Calculated properties

With PBEsol, we obtain for RbVS2O8 (space group C2/m) a net magnetic moment of 0.17 μB/atom.
Calculations on Rh$_{2}$CoPtAl$_{4}$ (space group R$\bar{3}$m) (-2% (0001) biaxial strain) with HSE06 yield a net magnetic moment of 0.23 μB/atom.
Calculations on KCrF$_{6}$ (space group R$\bar{3}$) (↑↑↓) with HISS yield a net magnetic moment of 0.04 μB/atom.
Calculations on MnNi$_{5}$Ga$_{4}$ (space group P4/mmm) with PBEsol yield a net magnetic moment of 0.41 μB/atom.
With MS-PBEl, we obtain for ZrMnIr (space group Imma) a net magnetic moment of 0.00 μB/atom.
Calculations on Ba$_{2}$CuFeO$_{3}$S (space group P4/nmm) (-3.6% (100) biaxial strain) with HSE06 yield a net magnetic moment of 0.62 μB/atom.
With PBEsol, we obtain for K$_{3}$NiO$_{2}$ (space group P4$_{2}$/mnm) (-1% (110) biaxial strain) a net magnetic moment of 0.17 μB/atom.
Calculations on ZrVO$_{4}$ (space group P2/c) (AFM, alternating (001) planes) with r2SCAN yield a net magnetic moment of 0.00 μB/atom.
Calculations on plutonium trichloride (space group P6$_{3}$/mmc) with r2SCAN yield a net magnetic moment of 1.25 μB/atom.
Calculations on CrIr3 (space group P63/mmc) (+0.75% uniaxial strain along [0001]) with MVS yield a net magnetic moment of 0.29 μB/atom.
With HSEsol, we obtain for FeNi3 (space group I4/mmm) (on the lattice of FePd3) a net magnetic moment of 1.46 μB/atom. Measurements on unstrained FeNi3 (Cu3Au type, Pm-3m) find a saturation moment per atom of 1.2 μB (0 K, ordered state).
With PBEsol, we obtain for VZn5Ag2 (space group I4/mmm) (on the lattice of VAu5Ag2) a net magnetic moment of 0.11 μB/atom.
Calculations on Cu3TeF8 (space group C222) (on the lattice of Ag3TeF8) with PBEsol yield a net magnetic moment of 0.08 μB/atom.
Calculations on Co2NiIrAl4 (space group Pmm2) with LDA yield a net magnetic moment of 0.00 μB/atom.
Calculations on Cu5CoPd3Pt (space group Pmm2) with HSE06 yield a net magnetic moment of 0.24 μB/atom.
Calculations on Fe$_{2}$NiAl$_{3}$ (space group P4/mmm) with LDA yield a net magnetic moment of 0.11 μB/atom.